First-principles data

[BLYP] FePt2Ni [P4/mmm], Fe-site Cu, 1 in every 8 substituted: average DOS within approximately ±0.4 eV of the Fermi level = 0.883 states/eV per atom, spin polarization P close to the Fermi level = -46.83 %, M_tot per cell = 33.83 μ_B, largest atomic spin magnetic moment = 3.173 μ_B
[r2SCAN meta-GGA] HfSb2 [P4/nmm], Hf-site Zr, 1 in every 8 substituted: lattice constant a = 4.119 Å, length of lattice vector c = 8.581 Å, average nearest-neighbor distance at the 9-coordinate dopant site = 3.079 Å, lattice volume change on a per-atom basis = 0.186 %
[HSE06 hybrid DFT] La3Pt2NiZnSn2 [Amm2], (110) surface, 7.8 Å film: E_vac − E_F = 2.7 eV
[MACE-MPA-0+D3(BJ) (machine-learned potential)] ordered InP0.5As0.5 [Pmc21]: formation energy = -0.2 eV/atom
[r2SCAN meta-GGA] Au4Bi4O4SeS3 [Imm2]: formation energy = -0.7 eV/atom
[HISS+SOC] ZrNiAuAl [P-3m1]: average DOS within approximately ±0.2 eV of the Fermi level = 0.362 states/eV per atom
[BEEF-vdW] SrNiAl2 [R-3m], Al-site Pb, 1 in every 16 substituted: average DOS within approximately ±0.4 eV of the Fermi level = 0.637 states/eV per atom
[vdW-DF-cx] CuGa2Te4 [I-42m], (101) surface, 10.3 Å film: average DOS within approximately ±0.2 eV of the Fermi level = 0.662 states/eV per atom